[DFT (r2SCAN)] NbAl3 (space group I4/mmm, No. 139), D0_22, constant P = 8 GPa, tension ∥ [001], other stress components relaxed, stress and strain relative to the hydrostatically compressed cell (remark: past the first instability in r2SCAN): length of the most stretched Nb–Al bond at 20% tensile strain = 3.129 angstrom, length of the most stretched Nb–Al bond at 22.5% tensile strain = 3.170 angstrom, length of the most stretched Nb–Al bond at 25% tensile strain = 3.211 angstrom, length of the most stretched Nb–Al bond at 27.5% tensile strain = 3.253 angstrom, length of the most stretched Nb–Al bond at 30% tensile strain = 3.295 angstrom, length of the most stretched Nb–Al bond at 32.5% tensile strain = 3.337 angstrom